Calculations on the (11-20) surface of Pb4SnSeTe4 [R3m] (6.9 Å film) with SCAN (remark: doubtful: it includes the strain energy of another functional's geometry) yield a surface formation energy of 0.38 J/m2.
With r2SCAN, we obtain for the (010) surface of Al3NPAs [Imm2] (5.5 Å film) a surface formation energy of 1.02 J/m2.
With LDA, we obtain for a theta-Al2O3(100) slab (11.6 Å thick layer) a surface formation energy of 0.93 J/m2. Experimentally, Al2O3 (phase not stated) has a mean surface energy of 0.905 J/m² (face).
Calculations on a CdSe(11-20) slab [P63/mmc] (8.1 Å thick layer) with PET-OMat-S (machine-learned potential) yield a surface formation energy of 0.05 J/m2.
Calculations on the (11-20) surface of TiSiC2 [P3m1] (9.7 Å film) with r2SCAN (remark: doubtful: it includes the strain energy of another functional's geometry) yield a surface formation energy of 2.00 J/m2.
Calculations on a Si3C(11-20) slab [R3m] (9.9 Å thick layer) with r2SCAN yield a surface formation energy of 0.94 J/m2.
Calculations on the (010) surface of TiRe [Cmmm] (18.2 Å film) with PET-OMAD-S (machine-learned potential) yield a surface formation energy of 2.61 J/m2.
Calculations on a Cd2SeTe(11-20) slab [P3m1] (8.9 Å thick layer) with PET-OMat-S (machine-learned potential) yield a surface formation energy of 0.16 J/m2.